- c-BN, point defect Mg<sub>B</sub>, charge +1, spin 1, about C3v symmetry, nucleus: B with 4 N at 1.56 to 1.57 Å, 2.77 Å from the atom with the most spin, mean of 3 alike: r2SCAN on HSE06 geometries (remark: probably depends on the cell's size) C<sub>Q</sub>(¹¹B) -0.08 MHz, N↑ − N↓ in the atom's Voronoi cell -0.003 electrons